Calculated properties

PBEsol on HSE06 geometries predicts that Zr incorporated on the Al sublattice (Zr_Al) in α-aluminium oxide (charge -1, spin 1, about C3 symmetry, nucleus: Al with 6 O at 1.81 to 1.99 Å, 3.63 Å from the atom with the most spin, mean of 3 alike) has an aluminum-27 nuclear quadrupole coupling eQV_zz/h of -4.16 MHz and a site spin magnetisation (Voronoi-cell integration) of 0.005 electrons. DD-PBE0 on HSE06 geometries predicts that a H interstitial defect paired with an Al monovacancy (H_i–V_Al) in aluminium nitride (charge 0, spin 1, about Cs symmetry, nucleus: Al with 4 N at 1.87 to 1.89 Å, 1.87 Å from the atom with the most spin, mean of 2 alike, the higher in isotropic coupling's size of 2 such) has an aluminum-27 nuclear quadrupole coupling eQV_zz/h of 2.66 MHz and a site spin magnetisation (Voronoi-cell integration) of 0.000 electrons.